First-principles data

indium phosphide (InP), O at the P position neighboring S at the P position, charge +1, spin 1/2, about Cs symmetry, nucleus: S with 4 In at 2.63 to 2.72 Å, part of the defect, 2.72 Å from the atom with the most spin
functional: PBEsol on HSE06 geometries
remark: this charge is never the stable one
e²Qq/h of ³³S: 2.51 MHz
net unpaired spin inside the atomic Voronoi polyhedron: 0.026 electrons

one Ca atom on free-standing monolayer 1H-MoTe2 with O in place of one Te of the upper face
functional: HSE06+rVV10 on r2SCAN+rVV10 geometries
remark: the same calculation in r2SCAN+rVV10 missed its lab check
E_ads at the most favorable site, referenced to the isolated atom, positive for binding: 3.19 eV
energy at the top of the pass-through barrier, relative to the atom far from the sheet: 0.16 eV
energy at the most stable site relative to an adatom on the pristine sheet: -1.80 eV
energy at the through-sheet saddle point with respect to an adatom on the defect-free sheet: 1.55 eV

reaction Ru(hfac)2(CO)2* → Ru(CF3C(O)CC(CF3)O)(hfac)(CO)2* + H* on Ru(0001) precovered with 3.8 NH per nm², 1.59 nm² cell, hfac: hexafluoroacetylacetonate
functional: RPBE//rev-vdW-DF2
remark: the reactant is unbound in this method, so this means little
intrinsic activation energy of the surface step, from the adsorbed reactant: 1.98 eV

bare Si(111), with adatoms and rest atoms (2×2), O atom (bonded to H and C, and to Si of the surface) of intact adsorbed MeOH, coverage 0.65 per nm²
functional: r2SCAN ΔSCF on r2SCAN+rVV10 geometries
remark: the real surface's full reconstruction is left out; less sure, as electrons probably drifted into a level that the hole pulls down
O 1s core ionization energy (relative to the vacuum level of the surface with no adsorbate, calibrated using one experimental peak): 539.91 eV